First-principles data

compound & symmetry & system & theory & result \\
\hline
PtCoO$_2$ & R-3m, No. 166 & - & r2SCAN & near-Fermi-level density of states (DOS, window half-width ≈ 0.2 eV) 0.132 states/eV per atom; G$_{VRH}$ 115.6 GPa; Hill-averaged Young's modulus 302.9 GPa; elastic modulus C$_{11}$ 391.2 GPa; elastic modulus C$_{12}$ 167.2 GPa; elastic modulus C$_{13}$ 158.7 GPa \\
CoNi$_2$Ga & P4/mmm, No. 123 & -3% [001] uniaxial strain, lateral dimensions fixed & OFR2 & near-Fermi-level density of states (DOS, window half-width ≈ 0.2 eV) 0.849 states/eV per atom; average Fermi velocity 2.184 10⁵ m/s; spin polarization around the Fermi energy -74.32 %; largest atomic spin magnetic moment 1.508 μB; strain energy per atom 10.21 meV/atom; σ$_{uniaxial}$ (tensile > 0) -8.907 GPa \\